Calculated properties

formula; symmetry; system; method; remark; result
amorphous Ru30Al45C25 (a-Ru30Al45C25); -; melt-quench model, fixed atomic positions; PBEsol + Kubo-Greenwood; "the same calculation in r2SCAN missed its lab check on glasses; the true value may be far higher, owing to localization; some light atoms bonded to each other; not fully relaxed; a learned potential made the glass"; resistivity at 0 K 370 μΩ-cm
AlN; -; hafnium-hafnium pair (Hf_Al–Hf_Al), charge +1, spin 1/2, about Cs symmetry, nucleus: Al with 4 N at 1.88 to 1.90 Å, 5.34 Å from the atom with the most spin; PBEsol on HSE06 geometries; -; "²⁷Al CQ 1.61 MHz; net spin within the atom's Voronoi cell 0.004 electrons"
N adsorbed on clean InP(110), coverage 4.1 nm⁻²; -; reaction NH3(g) → N(surface) + 3/2 H2(g), lateral cell area of 1.47 nm²; HSE06//r2SCAN+rVV10; "r2SCAN+rVV10 missed its lab check on metals; a rebuilt layer, which a real surface needn't reach"; average reaction energy from zero to this coverage 1.41 eV
(101) surface of α-cristobalite SiO2 with 4.9 NH2 groups per nm²; -; band of the symmetric N-H stretch of weakly hydrogen-bonded NH2 bonded to Hf and Si (one mode per cell) at the reacting site after the step N-H* + HfCl4 → N-HfCl3* + HCl, lateral cell size 1.6 nm²; PBEsol; "one of several forms of this termination; the product may have lower forms"; mean bond length ⟨r⟩ of the stretching bonds 1.036 angstrom
ZrI4-then-Si3H8 thermal ALD process for ZrSi2 on Si-terminated ZrSi2(021) (axes c < a < b); -; doses: 10 Pa for 2 s then 100 Pa for 10 s, with 5 s purges; a mean-field microkinetic model on rev-vdW-DF2 (worse than guessing on published processes); "this model missed its lab check; some by-products' volatility is assumed"; "ALD window lower temperature limit, 50–400 °C scan 300 °C; ALD process window, max. temperature (50–400 °C scanned) 400 °C"
SiF4 on pristine cubic (bixbyite) In2O3(111); -; coverage 0.56 per nm², reacted: split into SiF3 (on O) and F (on In), 1 Si-F bond opened; HSE06-D3//r2SCAN+rVV10; "not checked against measurements; other products may be lower"; energy change on reactive adsorption of the gas-phase molecule (negative if exothermic) -1.87 eV
m-HfO2; -; strontium-aluminum pair (Sr_Hf–Al_Hf), charge -3, atom: Sr with 7 O at 2.29 to 2.56 Å, part of the defect; r2SCAN; -; ground-state Bader charge of Sr 1.58 e
diffusion of the interstitial H along the coincidence interface of Si-terminated NiSi2(111) with Ti-terminated TiN(111); -; 7:12 coincidence cell, rotation angle 10.9°, TiN strained by -2.8% and -2.8%; RPBE; "the same calculation in r2SCAN missed its lab check; an idealized interface"; defect segregation energy with respect to bulk NiSi2 (negative = bound) -1.82 eV
diamond cubic Si; Fd-3m; Pt on Si's site next to Se on Si's site, charge 0, spin 1, about C3v symmetry, nucleus: Si with 4 Si at 2.36 Å, 5.94 Å from the atom with the most spin, mean of 6 alike; HSE06; "the ground state is unsure; sensitive to the k-mesh"; "net spin within the atom's Voronoi cell 0.035 electrons; net s-electron spin within the atom's projector augmented-wave sphere 0.004 electrons; spin-up minus spin-down p occupation in the atom's PAW sphere 0.013 electrons; d-projected spin magnetization within the atom's PAW sphere 0.001 electrons"
rhombohedral YOF; -; vanadium-on-yttrium substitution; HSE06; -; "shortest V–O bond length, q = +2 1.69 angstrom; displacement of V from the lattice site in charge state +2 0.72 angstrom; shortest V–O bond length, q = +1 1.76 angstrom; displacement of V from the lattice site in charge state +1 0.58 angstrom; shortest V–O bond length, q = 0 1.95 angstrom; displacement of V from the lattice site in charge state 0 0.34 angstrom"
amorphous InZnO_x (In/Zn = 5/1); -; O atom (bonded to 3 In at 2.06 to 2.13 Å), quenched sample no. 7, free of defects; HSE06 on r2SCAN geometries; "such values missed their lab check; a learned potential made the glass"; ¹⁷O C_Q 5.22 MHz
gas-phase dissociative ionization e⁻ + IrCp(NH3) → IrCp⁺ + NH3 + 2 e⁻; -; -; CCSD(T)//ωB97X-D3(BJ); not checked against measurements; thermochemical threshold at 0 K 8.06 eV
reaction Sc(Me-amd)Cp2* → ScCp2* + Me-amd* on Al/Sc-terminated Al3Sc(111) precovered with 10.3 Sc per nm²; -; 2.03 nm² cell, Me-amd: N,N'-dimethylacetamidinate; harmonic transition-state theory on optB88-vdW//rev-vdW-DF2; "the same calculation in rev-vdW-DF2 missed its lab check on clean surfaces' barriers; the barrier may be far too high, as the path may not begin at the reactant's lowest pose; may be too fast, as any rise to the separated fragments isn't counted"; log10 of the reactive uptake coefficient per gas-surface collision at T = 300 °C 0.0
rhombohedral LaAlO3; R-3c; Mg on Al's site next to N on O's site, charge +4, C1 symmetry, local vibrational mode: the 3rd highest of 4 found about its light atoms, mostly of atoms other than the defect's N and Mg; RPBE at r2SCAN's lattice; its lab check passed, but had no case like this; harmonic vibrational frequency 787 cm^-1
amorphous GaZnO_x (Ga/Zn = 5/1); -; O atom (bonded to 3 Ga at 1.86 to 1.97 Å), quenched sample no. 4, free of defects; r2SCAN; "such values missed their lab check; a learned potential made the glass"; "¹⁷O C_Q 5.15 MHz; electric field gradient asymmetry parameter 0.42"
Mg/Mo co-doped tetragonal HfO2 (P42/nmc) with 3.12% Mg and 3.12% Mo on the cation sites; -; relaxed lattice parameters and positions (zero stress), one Hf30MgMoO64 SQS, no configurational averaging; r2SCAN+rVV10; "not checked against measurements; the cell is held, and may deform if free"; average high-frequency dielectric constant ε∞ 4.79
amorphous In-Zn oxide (In:Zn = 1:5); -; "Zn atom (bonded to 4 O; 3.10 Å from the defect) at interstitial H (charge -1; as H on metal; nearest metals Zn at 1.7 Å, Zn at 1.7 Å, Zn at 2.9 Å, Zn at 3.1 Å and Zn at 3.2 Å)"; r2SCAN; "not checked against measurements; a learned potential made the glass; usually not the lowest form at this charge; without the cell's charged background, about 0.2 eV higher per unit of positive charge; with the core hole its sign may differ"; "Zn 1s XPS binding energy shift (initial-state approximation) referenced to the mean of all Zn sites in the defect-free film -0.05 eV; Zn 1s binding energy shift in the initial-state approximation, relative to the same atom without the defect 0.06 eV"
surface reaction I2_ads → 2 I_ads at the Co/Si-terminated (110) surface of CoSi2; -; -; r2SCAN+rVV10//rev-vdW-DF2; "the same calculation in rev-vdW-DF2 missed its lab check; no saddle, as the path falls straight to the products; a reactant or product has no intact minimum"; peak energy of the proposed reaction pathway with respect to the gaseous reactant -1.36 eV
antiferroelectric PbZrO3; -; cobalt-on-lead substitution (Co_Pb), Wyckoff site 4g, coordinated by 4 O atoms, average bond length 2.50 Å; r2SCAN; -; "shortest Co–O bond length, q = 0 1.86 angstrom; displacement of Co from the lattice site in charge state 0 1.38 angstrom; shortest Co–O bond length, q = -1 1.92 angstrom; displacement of Co from the lattice site in charge state -1 1.37 angstrom; shortest Co–O bond length, q = -2 1.95 angstrom; displacement of Co from the lattice site in charge state -2 1.49 angstrom"
an O vacancy holding one H in amorphous In-Ga-Zn oxide (In:Ga:Zn = 2:1:1); -; mean over sites; r2SCAN + transition-state theory; "a learned potential made the glass; not checked against measurements"; "common logarithm of the jump frequency in s⁻¹ for the lowest-barrier H migration step among metal cations, charge state +1, at 100 °C -9.1; common logarithm of the jump frequency in s⁻¹ for the lowest-barrier H migration step among metal cations, charge state +1, at 250 °C -2.7; common logarithm of the jump frequency in s⁻¹ for the lowest-barrier H migration step among metal cations, charge state +1, at 400 °C 0.9"
amorphous InGaO_x (In/Ga = 1/2); -; "O atom (neighbours Ga at 1.81 Å (which has 4 O), Ga at 1.85 Å (4 O), In at 2.15 Å (6 O); 3.62 Å from the defect) at an O vacancy with one H 2.7 Å away (charge -1; as H on metal; the missing O was bonded to 1 In and 2 Ga; the metals nearest to the vacant site are Ga at 0.8 Å, In at 2.3 Å, Ga at 2.8 Å, Ga at 3.2 Å and Ga at 3.5 Å)"; r2SCAN ΔSCF; "not checked against measurements; a learned potential made the glass; metals trap two of the electrons, and in HSE06 such forms are almost never as stable as charge +1; without the cell's charged background, about 0.2 eV higher per unit of positive charge"; O 1s core-level binding energy shift relative to the O average in the defect-free film -0.29 eV
beta-Si3N4; P63/m; carbon-aluminum pair (C_Si–Al_Si), μ_tot(q = +1) = 2 μB, μ_tot(q = 0) = 1 μB; HISS; the same atoms are lower as another defect; "mass-weighted displacement ΔQ between charge states +1 and 0 1.63 amu^½ Å; largest atom displacement on changing charge state, +1/0 0.33 angstrom"
alpha-Al2O3; R-3c; chlorine-carbon pair (Cl_O–C_O), charge 0, spin 1/2, about C1 symmetry, nucleus: Cl with 4 Al at 2.15 to 2.28 Å, part of the defect, 2.62 Å from the atom with the most spin; PBEsol on HSE06 geometries; -; "CQ(³⁵Cl) 13.0 MHz; net spin within the atom's Voronoi cell 0.065 electrons"
As2Se3 (amorphous); -; one HF molecule, single-cell bottleneck, center-to-nearest-atom distance 2.19 Å in the pristine glass, closest approach 2.60 Å between H and Se; rev-vdW-DF2 on r2SCAN+rVV10 geometries; "not checked against measurements; a learned potential made the glass; the gas only turns or shifts at the saddle; a lower path may be missing"; "ETS − E_gas for permeation (TS: highest point of the easiest path through the glass, gas: free-gas reference state) 0.06 eV; percolation barrier for diffusion through the glass, measured from the deepest site 0.57 eV"
the gas-phase ligand exchange PtCl2(CO)2 + SiF4 → PtClF(CO)2 + SiClF3; -; -; PW6B95-D3(BJ)//ωB97X-D3(BJ); not checked against measurements; ΔrH(298 K) 120.1 kJ mol⁻¹
reaction Ru(EtCp)(dmpd)* → Ru(CH3C(CH)CHC(CH2)CH3)(EtCp)* + H* on Ru(10-15) precovered with 5.9 O per nm²; -; 1.69 nm² cell, dmpd: 2,4-dimethylpentadienyl; optB88-vdW//rev-vdW-DF2; "the same calculation in rev-vdW-DF2 missed its lab check on clean surfaces' barriers; the layer rearranges into a higher form than its reference, and a lower one may exist; the search may have missed a lower arrangement of the layer"; "barrier height from the adsorbed reactant to the transition state 0.55 eV; transition-state energy referenced to the vapor-phase reactant -2.81 eV; change in transition-state energy from the clean surface, with both energies relative to the gas 0.98 eV"
NbAl3; I4/mmm; vacancy-assisted zirconium migration, occupying the Al lattice site, associated with a missing Al atom; r2SCAN; "not checked against measurements; activation energies built on it missed their lab check"; "migration energy in the (001) plane 1.47 eV; upper limit on the migration energy for diffusion in all three dimensions 1.94 eV; highest saddle-point energy for solute jumps, relative to the most stable solute–vacancy pair 1.47 eV"
gaseous SnClBr3; -; name: tribromochlorotin; binary-encounter-Bethe (BEB) theory on G0W0 levels//ωB97X-D3(BJ); not checked against measurements; "electron-impact ionization rate constant (Maxwellian EEDF, Te = 2 eV) 4.5e-16 m³/s; electron-impact ionization rate constant (Maxwellian EEDF, Te = 3 eV) 4.2e-15 m³/s; electron-impact ionization rate constant (Maxwellian EEDF, Te = 5 eV) 2.9e-14 m³/s; electron-impact ionization rate constant (Maxwellian EEDF, Te = 10 eV) 1.5e-13 m³/s"
Cl⁺ fragment ion production via e⁻ + LaCl2(NiPr2) → LaCl(NiPr2) + Cl⁺ + 2e⁻ in the gas phase; -; -; B2GP-PLYP-D3(BJ)//ωB97X-D3(BJ); not checked against measurements; thermochemical threshold at 0 K 18.26 eV
the aqueous oxidation of the Al-P bond of Al(OH)2(H2O)-PH2 (a cluster model of AlP) by H2O2; -; 3 further explicit waters, etchant at 1 mol/L, multistep oxidation; ωB97M-V/C-PCM//B3LYP-D4; "this method missed its lab check; includes the metal's uptake of water; the metal may hold too few waters"; "third-intermediate free energy relative to infinitely separated reactants (non-water ligand added to the metal, bond still intact, T = 25 °C) -59.1 kJ mol⁻¹; ΔGPC relative to isolated reactants (T = 25 °C) -440.7 kJ mol⁻¹"
Al at the coincidence interface of Cu(111) with two sheets of 2H-MoS2; -; 1 solute per 1.04 nm², 19:12 surface unit cell match, twist angle 6.6°, MoS2 strain -0.2% and -0.2%; RPBE+D4; "the same calculation in r2SCAN missed its lab check; an idealized interface, with no sites tried inside the MoS2; includes a transfer of charge that parted faces wouldn't have"; free-surface minus interface segregation energy per solute atom (Rice-Wang, negative = embrittling), with the solute on the MoS2 fracture surface 2.63 eV
amorphous InGaO_x (In/Ga = 1/5); -; "O atom (bonded to 3 Ga; 2.71 Å from the defect) at an O vacancy (charge +2; the missing O was bonded to 4 Ga; nearest metals Ga at 2.2 Å, Ga at 2.3 Å, Ga at 3.1 Å, Ga at 3.1 Å and Ga at 3.1 Å)"; r2SCAN; "not checked against measurements; a learned potential made the glass; includes a lasting rearrangement of the glass; without the cell's charged background, about 0.2 eV higher per unit of positive charge; with the core hole its sign may differ"; "O 1s XPS binding energy shift (initial-state approximation) referenced to the mean of all O sites in the defect-free film -0.07 eV; O 1s binding energy shift in the initial-state approximation, relative to the same atom without the defect 0.00 eV"